First-principles data

formula	space group	system	theory	tensile surface stress averaged over directions [N/m]
(010)-oriented In₂Ca₃P₄ surface	Pnnm	terminated by Ca over P	r²SCAN	-0.1
SbS2	C2/m	(31-2) surface, ending in S over S, S and SbS	r²SCAN+rVV10	-0.2
(10-10)-oriented 8H-silicon carbide surface	-	terminated by SiC (out of Si₃C₃) over Si₂C₂ (out of Si₃C₃) and Si₂C₂	r²SCAN	-1.1
ScCoGe	Pnma	(100) surface, ending in Sc over Co	r²SCAN	1.5
(100)-oriented FeNi₂O₄ surface	Fd-3m	terminated by half a plane of Fe over Ni₂O₄	r²SCAN	0.5
(001)-oriented Nb₃As surface	P4₂/n	terminated by 2 Nb over NbAs	r²SCAN	1.8
(110)-oriented antiperovskite AgMn₃N surface	Pm-3m	terminated by half a plane of MnAgN over 2 Mn	r²SCAN	0.7
(110)-oriented Pt₂W surface	Immm	terminated by Pt2W over Pt2W	r²SCAN	4.2
(010)-oriented OsY₆I₁₀ surface	P-1	terminated by I over I and YI	r²SCAN+rVV10	0.0
(11-21)-oriented Sc₃O surface	P6₃/mcm	terminated by half a plane of O over Sc	r²SCAN	0.3
(100)-oriented NiTi₂P₅ surface	Pnma	terminated by P over P	r²SCAN	1.0
(10-11)-oriented Y₁₀Ge₃Sb₃ surface	P-62m	terminated by half a plane of YGe over Y	r²SCAN	0.6
(010)-oriented GaMg₅La₆ surface	Cmmm	terminated by Mg over Mg and 2 La	r²SCAN	0.4
(101)-oriented ZrGeSb surface	P4/nmm	terminated by Sb over Ge	r²SCAN	1.2
Ba3Ti2S7	I4/mmm	(110) surface, ending in half a plane of S over Ba3Ti2S3	r²SCAN	0.4
potassium tetrafluorocuprate(II)	Cmce	(110) surface, terminated by F over KF	r²SCAN	0.1
K6HgSe4	P63mc	(11-20) surface, ending in K over KSe	r²SCAN+rVV10	0.0
SrRu2As2	I4/mmm	(101) surface, ending in As over Ru	r²SCAN	1.3
(101)-oriented AgCsO surface	I4/mmm	terminated by half a plane of Cs over O	r²SCAN+rVV10	0.2
(100)-oriented GaScCa₂Te₅ surface	Cmc2₁	terminated by GaScCa2Te5 over GaScCa2Te5	r²SCAN+rVV10	0.1
(110)-oriented CuBa₂F₆ surface	Cmce	terminated by F over Ba	r²SCAN	0.5
(10-10)-oriented IrFeBiO₆ surface	P-31c	terminated by BiO₂ (out of BiIrO₄) over IrO₂ (out of BiIrO₄) and 2 O	r²SCAN	1.1
Ru4Si3	Pnma	(017) surface, ending in Ru4Si3 over Ru4Si3	r²SCAN	4.3
Pd2TiIn	Fm-3m	(100) surface, ending in half a plane of Pd over TiIn	r²SCAN	2.6
(1-10)-oriented SrP₁₅ surface	P-1	terminated by P over 2 P (out of 5 P), 2 P, P, 3 P (out of 5 P) and 3 P	r²SCAN+rVV10	0.0
(001)-oriented Zn₂PdY surface	Cmcm	terminated by Zn over YPd	r²SCAN	1.3
Pt2Mo-type VNi2	Immm	(011) surface, ending in Ni over V	r²SCAN	3.6
Pt5ZnP	P4/mmm	(001) surface, ending in half a plane of P over 2 Pt	r²SCAN	0.9
(101)-oriented In₄AuRh surface	P4/mmm	terminated by In over In and RhAu	r²SCAN	0.7
(211)-oriented CoZr₂H₅ surface	P4/ncc	terminated by H over H and H	r²SCAN	2.2
(-111)-oriented PtNi₇Si₈ surface	P-1	terminated by 2 Si over NiPt	r²SCAN	1.9
(0001)-oriented ZnCaSi surface	P6₃/mmc	terminated by half a plane of Ca over ZnSi	r²SCAN	-0.5